Formula  Symmetry  Case  Method  Result
PtIr2Cr3Zr6  Cmmm  -  PBEsol+DMFT  largest lasting moment of a d shell in the paramagnet 1.105 μB; largest instantaneous moment of a d shell 2.283 μB; mass enhancement of the quasiparticles 1.716
Tl2HSBr  P2_1/m  uniaxial strain ∥ [100]: -2%  DFT (PBEsol)  computed band gap 1.47 eV
RhLiO2  R3m  -  PBEsol+DMFT  computed band gap 2.29 eV
PbAg2GeS2Se2  C2  -  PBEsol0  computed band gap 2.07 eV
Li2ZnBr4  P-42m  -  DFT (r2SCAN)  electron effective mass 0.37 m_e
YZrCd2  P4/mmm  -  hybrid DFT (HSE06)  density of states within about 0.4 eV of the Fermi level 0.639 states/eV per atom; highest zone-centre vibration of the computed cell 175.5 cm⁻¹
AlRh2Ti  P4/mmm  -  DFT (r2SCAN)  formation energy -1.00 eV/atom
Al6P3AsSb2  P3m1  -  GAM  hole mass (harmonic mean over directions) 0.270 m_e
AlGaIn3Sb5  Imm2  -  LAK  computed smallest direct gap 0.561 eV
SnInNb6  Pm-3  -  r2SCAN+rVV10  density of states within about 0.2 eV of the Fermi level 1.440 states/eV per atom
Zn2Sn2S2TeSe  Pm  -  rev-vdW-DF2  hole mass (harmonic mean over directions) 0.188 m_e
PbTi10Si  C2/m  -  PET-OMAD-S (machine-learned potential)  shear modulus (Hill average) 33.69 GPa; Young's modulus (Hill average) 91.97 GPa; highest zone-centre vibration of the computed cell 274.9 cm⁻¹; energy of mixing from Ti5Si and Ti5Pb in the Cmmm structure 20.14 meV/atom; Poisson's ratio (Hill average) 0.365; longitudinal speed of sound in a polycrystal 5.166 km/s